r2SCAN+rVV10//rev-vdW-DF2 run on reaction CH3CH2I* → C2H5* + I* on Mo(110) with 1.1 toluene per nm² preadsorbed, periodic surface cell of 1.75 square nanometres (remark: the same calculation in rev-vdW-DF2 missed its lab check on clean surfaces' barriers; further bonds break past the saddle) finished: reaction barrier measured from the adsorbed reactant = 0.13 eV, activation barrier for the back reaction starting from separately adsorbed products = 2.49 eV
RPBE run on N diffusion along the coincidence interface of Ru(0001) with Ta-terminated WC-type TaN(0001), 16:13 supercell match, relative rotation 13.9°, with the strain (2.2% and 2.2%) applied to TaN (remark: the same calculation in r2SCAN missed its lab check; an idealized interface) finished: energy difference between substitutional N and the most stable state of N there = 2.14 eV, energy of the N interstitial relative to the lowest-energy N configuration there = 0.00 eV
RPBE on rescaled r2SCAN geometries run on TaN (space group P-6m2), interstitial Br, most stable site, Br takes a site of N and pushes that atom out, Br next to 6 N and 6 Ta, host N displaced off the lattice sites, Br taken from HBr with release of H2 (remark: not checked against measurements; the small cell strains the interstitial, raising its energy) finished: solution energy without ZPE correction = 12.04 eV, dissolution energy with r2SCAN zero-point correction = 12.07 eV
PBE0-D3(BJ)//ωB97X-D3(BJ) run on gas-phase reaction Hf(CH3O)3Cp + SiH(OSiH3)3 → HfH(CH3O)2Cp + Si(OCH3)(OSiH3)3, second reactant: a molecular model of a hydride; surface modeled: silica (remark: not checked against measurements) finished: Δ_rH(298 K) = 32.3 kJ mol⁻¹
PBEsol ΔSCF on r2SCAN+rVV10 geometries run on fluorinated monoclinic HfO2(-111) surface (18.3 F/nm²), C atom (bonded to O and Co; C-O 1.18 Å, C-Co 1.67 Å) of intact adsorbed CoCp(CO)2, areal coverage of 0.76 per square nanometer (remark: not checked against measurements; the surface is metastable, as it has a lower form; a bond of the surface opens; less sure, as electrons probably drifted into a level that the hole pulls down) finished: core-level C 1s binding-energy shift (relative to C bonded to O and Co in gaseous CoCp(CO)2) = 0.25 eV
r2SCAN+rVV10 on rescaled PBEsol geometries run on Cu (space group Fm-3m), adsorbed atomic I on the (111) surface, unreconstructed, with the A step (close-packed, with a square microfacet), on the vicinal (557) surface with terraces 12.4 Å wide, one I per 7.6 Å of step, with I at the step, bonded to 2 Cu of the step's edge, 2 Cu of the step's foot and 1 Cu of the terrace (remark: not checked against measurements) finished: energy relative to the most stable terrace site = -0.11 eV
r2SCAN+rVV10 run on germanium (100) surface, initially bare with p(2×2) buckled dimers, with 7.8 × 10¹⁴ I atoms/cm² adsorbed, in-plane supercell area: 1.28 nm2 (remark: a rebuilt layer, which a real surface needn't reach) finished: mean Bader charge before modification of surface Ge bonded to 1 I of the added atoms = -0.01 e, average Bader charge on surface Ge atoms with 1 added I, after surface modification = 0.19 e, average backbond length to Ge before the modification for surface Ge bound to 1 of the added I (intact backbonds only) = 2.486 angstrom, d_bb(Ge–Ge), mean over intact back bonds, after modification, surface Ge bonded to 1 added I = 2.484 angstrom
ωB97M-V/SMD//B3LYP-D4 run on wet-etch step in which aqueous F⁻ breaks the Si-O bond of the SiGe cluster model Si(GeH3)3-OH, 3 additional explicit H₂O, etchant at 1 mol L⁻¹, associative reaction path (remark: this method missed its lab check; the change with temperature is unreliable) finished: ΔG‡(80 °C, largest rise from reactants or any earlier minimum) = 97.7 kJ mol⁻¹, log₁₀(k_TST/s⁻¹) per bond (80 °C, [etchant] = 1 M) = -1.6
r2SCAN run on V interstitial in a-TaC, atom relaxed after insertion at the largest voids, unweighted mean over sites (remark: a learned potential made the glass) finished: Bader charge of V at the saddle point of the lowest-barrier hop = 1.10 e, atomic volume of V from Bader analysis, saddle point of the easiest hop = 10.5 Å3, local magnetic moment of V at the transition state of the lowest-barrier jump = 0.5 μB, distance from V to its nearest atom at the easiest hop's saddle = 1.99 angstrom
r2SCAN ΔSCF on r2SCAN+rVV10 geometries run on clean Co(0001), C atom (bonded to 3 H and S) of intact adsorbed MeSO3H, areal coverage of 1.19 per square nanometer (remark: its lab check passed, but had no case like this; at best metastable, as a reacted form is lower) finished: C 1s binding energy (referenced to the Fermi level, calibrated to one measured line) = 285.54 eV
r2SCAN on r2SCAN+rVV10 geometries run on hydroxylated monoclinic ZrO2(-111), with 4.5 bridging OH per nm², surface Zr atom (bonded to 6 O, and to O of the adsorbate; 1.6 Å below the adsorbate-free surface's top heavy atom) beside adsorbed atomic O, coverage 0.75 per nm² (remark: a bond of the surface opens) finished: ground-state Bader charge of Zr = 2.62 e, final-state Bader charge of Zr, including the core-hole charge = 2.67 e
LDA run on ferroelectric Pca21-phase ZrO2 with uncompensated V_O (1.56% of O sites), (001) thin film, ε_biaxial = -2%, Zr32O63 supercell, coherent switching by interchange of the polar and spacer layers (remark: the same calculation in r2SCAN+rVV10 missed its lab check; real films switch at far lower fields) finished: intrinsic coercive field from the maximum slope of the switching path, forward = 10.3 MV/cm, intrinsic E_c from the steepest slope of the path (backward) = 9.9 MV/cm
r2SCAN molecular dynamics run on H/Si(110) (initially one H atop each surface Si) with 4.8 × 10¹⁴ cm⁻² of added HCl, recoil ejection of SiHCl2 from the surface, 4.862 eV center-of-mass recoil of SiHCl2 along the outward normal, with its Si atom 1.91 Å below the highest atom and 1 Si-Si bond to the substrate, cell area 1.25 nm², T = 0 K, one trajectory (remark: may be off, as the trajectory didn't conserve energy well) finished: ΔE_pot(t = 18.39 fs) = 0.45 eV, ΔE_pot(t = 35.99 fs) = 1.07 eV, ΔE_pot(t = 55.79 fs) = 1.81 eV, ΔE_pot(t = 82.19 fs) = 2.69 eV, ΔE_pot(t = 117.39 fs) = 3.51 eV, ΔE_pot(t = 299.99 fs) = 3.56 eV
r2SCAN on HSE06 geometries run on theta-Al2O3, F–N defect pair (FO–NO), charge -1, spin 1/2, on the O site with 3 Al at a mean 1.83 Å and the O site with 4 Al at a mean 1.93 Å, about C1 symmetry, nucleus: F with 2 Al at 1.82 to 1.89 Å, part of the defect, 1.82 Å from the atom with the most spin (remark: this charge is never the stable one) finished: spin density integrated over the atom's Voronoi cell = 0.076 electrons
r2SCAN+rVV10//rev-vdW-DF2 run on reaction Ru(PhEt)(chd)* → Ru(chd)* + PhEt* on Ru(0001) precovered with 7.5 CO per nm², 1.59 nm² cell, PhEt: ethylbenzene, chd: 1,3-cyclohexadiene (remark: the same calculation in rev-vdW-DF2 missed its lab check on clean surfaces' barriers; DFT didn't follow the whole path; the saddle is mainly another motion than the bond's breaking) finished: reaction barrier measured from the adsorbed reactant = 1.16 eV
r2SCAN+rVV10//rev-vdW-DF2 run on decomposition of CH3CH(CH3)NCH* into CH3C(CH3)NCH* and H* over Ni/Si-terminated NiSi(010) (lattice constants ordered b < a < c) (remark: not checked against measurements) finished: ΔE of reaction with adsorbates at infinite separation = -0.08 eV
r2SCAN + T-matrix and Boltzmann transport run on w-AlN, substitutional Ta impurity at the Al site (TaAl), defect charge +1, spin moment 1 μ_B, n_def = 1×10²⁰ cm⁻³, scattering by free carriers excluded, direction-averaged (remark: this method missed its lab check on dopants that give free carriers; the defect's scattering is probably a little low; leaves out scattering by the defect's spin or reorientation; the force constants are rough) finished: phonon thermal conductivity at room temperature with defect-induced force-constant changes but no mass difference = 160 W/m·K
DD-PBE0 on HSE06 geometries run on ordered Hf0.5Zr0.5O2 (space group Pc, no. 7), N–Sc defect pair (NO–ScHf), polar orthorhombic phase, Hf and Zr in alternate (001) planes, charge +3, spin 1/2, on the O site with 2 Hf and 1 Zr at a mean 2.11 Å, about C1 symmetry, nucleus: O with 2 Hf at 2.10 to 2.35 Å and 2 Zr at 2.22 to 2.23 Å, 3.61 Å from the atom with the most spin finished: ¹⁷O isotropic hyperfine coupling constant = -3.09 MHz, ¹⁷O anisotropic hfi parameter (A∥ − a)/2 = -1.62 MHz, ¹⁷O quadrupole coupling constant = 0.86 MHz, spin density integrated over the atom's Voronoi cell = 0.009 electrons
HISS run on a Ga dangling bond (backed by three As) near the interface of Al2O3 on In0.5Ga0.5As(110), 1.2 Å into the In0.5Ga0.5As from interface 1, the upper (110) face of In0.5Ga0.5As against Al2O3, total charge -1, reaction: Ga-H + H in a bond of the channel → bare Ga + H2 (remark: one path at one site in one model; the bonds that change differ from those named; not checked against measurements) finished: activation barrier in the forward direction = 1.05 eV
rev-vdW-DF2 run on Q³ α-cristobalite SiO2(101) surface (4.9 SiOH nm⁻²), band of the antisymmetric deformation of CH3 bonded to N (12 modes per cell) at the reacting site after the step O-H* + HfCp(NMe2)3 → O-Hf(NMe2)3* + CpH, slab model with a cell area of 1.6 nm² (remark: such values missed their lab check in r2SCAN+rVV10; the product may have lower forms) finished: harmonic freq. (intensity-weighted avg.) = 1435 cm⁻¹
LAK on r2SCAN geometries run on amorphous In-Ga mixed oxide with a molar In-to-Ga ratio of 1:2, Ga atom (bonded to 4 O; to 5 O without the defect; 2.03 Å from the defect) at an O vacancy (charge +2; the missing O was bonded to 1 In and 2 Ga; nearest metals Ga at 2.0 Å, Ga at 2.1 Å, In at 2.2 Å, Ga at 3.3 Å and Ga at 3.5 Å) (remark: such values missed their lab check; a learned potential made the glass) finished: ⁷¹Ga quadrupole coupling constant (C_Q) = -11.2 MHz
r2SCAN molecular dynamics run on clean W(110), one impact of a neutral 50 eV Ar atom, polar angle of incidence 55°, impact parameters of 1.26 Å and 1.01 Å with respect to two first-layer W atoms, surface temperature 0 K, depth counted downward from the top host atom (remark: one trajectory, not a mean) finished: ΔE_pot(t = 74.8 fs) = 6.08 eV, ΔE_pot(t = 115.4 fs) = 6.60 eV, ΔE_pot(t = 157.4 fs) = 5.71 eV
RPBE//rev-vdW-DF2 run on RhH(PF3)4* on H-precovered Rh(111), 7.6 H nm⁻², periodic surface cell of 1.57 square nanometres (remark: the same calculation in rev-vdW-DF2 missed its lab check on clean surfaces; it binds differently on the clean surface) finished: shift in adsorption energy vs. the clean surface (positive if weaker) = -0.25 eV
LDA run on monoclinic ZrO2 (P21/c) alloyed with Y and V at 6.25% and 6.25% of the metal sites, respectively, zero stress, one Zr28Y2V2O64 special quasirandom structure (SQS) finished: direction-averaged clamped-strain static permittivity = 22.0, minimum principal static dielectric constant (clamped, constant strain) = 17.0, intermediate principal static dielectric constant at constant strain = 23.4, largest principal static relative permittivity ε^S = 25.8
binary-encounter-Bethe (BEB) theory on G0W0 levels//ωB97X-D3(BJ) run on gaseous MoCl4(OEt), name: tetrachloro(ethoxo)molybdenum (remark: not checked against measurements) finished: electron-impact ionisation rate coefficient for Maxwellian electrons at kT = 2 eV = 5.6e-16 m³/s, electron-impact ionisation rate coefficient for Maxwellian electrons at kT = 3 eV = 5.1e-15 m³/s, electron-impact ionisation rate coefficient for Maxwellian electrons at kT = 5 eV = 3.5e-14 m³/s, electron-impact ionisation rate coefficient for Maxwellian electrons at kT = 10 eV = 1.8e-13 m³/s
HSE06 run on zinc-blende GaAs (space group F-43m), S on As's site next to a vacancy of Ga, net spin 2 μB at charge 0 and 1 μB at charge -1 (remark: the spin is unsure) finished: (0/1-) charge transition level above the VBM = 0.20 eV, (0/1-) charge transition level below the CBM = 1.15 eV
r2SCAN+rVV10 run on bare 4H-SiC(11-20), Si atom (in C4H12NSi; bonded to 2 C and N, and to C of the surface) of reacted SiMe3(NMe2) (split into C4H12NSi (on C and Si) and CH3 (on Si)), areal coverage of 0.93 per square nanometer (remark: other products may be lower) finished: interatomic distance between bonded Si and C atoms = 1.87 angstrom, interatomic distance between bonded Si and N atoms = 1.90 angstrom, distance from adsorbate Si to the bonded surface C atom = 1.88 angstrom, vertical distance above the highest heavy atom of the adsorbate-free surface = 1.8 angstrom
optB88-vdW//rev-vdW-DF2 run on Si2H6 adsorbed on Si-terminated Mo3Si(110) precovered with 5.9 I per nm², periodic surface cell of 1.35 square nanometres (remark: the same calculation in rev-vdW-DF2 missed its lab check on clean surfaces; it may split as it lands; an adsorbate has partly split; it binds differently on the clean surface) finished: shift in adsorption energy vs. the clean surface (positive if weaker) = 1.17 eV
RPBE run on diffusion of Ag along the Cu(111)–Ti(0001) coincidence boundary, surface cell ratio 4:3, misorientation 30°, Ti strain ε1 = -0.6%, ε2 = -0.6% (remark: the same calculation in r2SCAN missed its lab check; an idealized interface; may depend on the cell's width) finished: barrier to silver migration by an interstitial or interstitialcy mechanism along [-101] = 0.78 eV, barrier to silver migration by an interstitial or interstitialcy mechanism along [1-21] = 0.78 eV
r2SCAN+rVV10//rev-vdW-DF2 run on CC(O)O(ads) → CO2(ads) + C(ads) on Pt(111) (remark: the same calculation in rev-vdW-DF2 missed its lab check) finished: reaction barrier measured from the adsorbed reactant = 0.58 eV
ωB97M-V/SMD//B3LYP-D4 run on first saddle point on the aqueous acid-hydrolysis path with H3O⁺ for Si-O bond cleavage in the SiO2 model cluster SiF3-OSiH3, no further explicit waters, etchant at 1 mol/L, associative path; at this point: Si-O forms and H transfer finished: Wiberg bond index of the Si–O bond to the leaving group = 0.59, IAO net charge q(Si) of the central atom = 2.15 e, leaving-oxygen IAO charge = -0.82 e, WBI of the forming Si–O bond = 0.15
binary-encounter-Bethe (BEB) theory on G0W0 levels//ωB97X-D3(BJ) run on gaseous BCl3(SMe2), name: trichloro(dimethyl sulfide)boron (remark: this method missed its lab check) finished: maximum total electron ionization cross section σ_max = 22.3 Å²